{"formula": "one NH3 molecule on free-standing graphene with a six-atom hole (one ring) whose 6 rim atoms are replaced by O", "case": "at the transition state for passing through", "xc": "r2SCAN+rVV10", "7th largest harmonic eigenfrequency of the guest with the host lattice fixed [cm^-1]": 327, "8th largest harmonic eigenfrequency of the guest with the host lattice fixed [cm^-1]": 324, "9th largest harmonic eigenfrequency of the guest with the host lattice fixed [cm^-1]": 204, "10th largest harmonic eigenfrequency of the guest with the host lattice fixed [cm^-1]": 192, "11th largest harmonic eigenfrequency of the guest with the host lattice fixed [cm^-1]": 167, "magnitude of the imaginary frequency along the path for a fixed sheet [cm^-1]": 113}
{"formula": "β-trisilicon tetranitride", "case": "Cd_Si, net spin 2 μB at charge 0 and 1 μB at charge -1", "xc": "DD-r2SCAN", "remark": "the spin is unsure; such values missed their lab check", "lattice relaxation energy in charge state 0, starting from the relaxed structure of charge state -1 [eV]": 0.69, "Huang–Rhys factor in charge state 0, starting from the geometry of charge state -1": 12, "ħω_eff, charge state q = 0, along the 0/-1 configuration coordinate [meV]": 46, "lattice relaxation energy in charge state -1, starting from the relaxed structure of charge state 0 [eV]": 0.86, "Huang–Rhys factor in charge state -1, starting from the geometry of charge state 0": 14, "ħω_eff, charge state q = -1, along the 0/-1 configuration coordinate [meV]": 52}
{"formula": "melt-quenched amorphous InGaZnO₄ (quench rate 270 K/ps)", "case": "H atom (neighbours Zn at 1.66 Å (which has 3 O), Zn at 1.71 Å (3 O); nearest O at 2.58 and 2.72 Å) at an O vacancy holding one H (charge +1; as H on metal; the missing O was bonded to 2 In and 2 Zn; nearest metals Zn at 1.8 Å, Zn at 1.8 Å, In at 2.6 Å, In at 2.7 Å and Ga at 2.8 Å)", "xc": "r2SCAN", "remark": "such values missed their lab check, which had only other elements; a learned potential made the glass", "NQCC C_Q for ²H [MHz]": 0.050, "electric field gradient asymmetry parameter": 0.64}
{"formula": "amorphous SiO₂ with 4.1 OH/nm²", "case": "reaction [C7H17NO2Si]H* + Hf(NMe2)4 → [C7H17NO2Si]Hf(NMe2)3* + HNMe2 (Hf(NMe2)4 = tetrakis(dimethylamido)hafnium) at a full inhibitor layer of (3-aminopropyl)triethoxysilane (bound by APTES + H* → SiC7H18NO2* + C2H6O; 1.4 per nm²), 1.45 nm² cell, gas at 10 Pa", "xc": "transition-state theory on optB88-vdW//r2SCAN+rVV10", "remark": "not checked against measurements; a higher saddle may lie on the way; one patch of a glass that a learned potential made; the slab has a lower form; with estimated vibrations", "log10 of the site-normalised net rate (s⁻¹) at 150 °C, parallel reactions not considered": 3.3, "log10 of the site-normalised net rate (s⁻¹) at 250 °C, parallel reactions not considered": 2.2, "log10 of the site-normalised net rate (s⁻¹) at 350 °C, parallel reactions not considered": 1.4}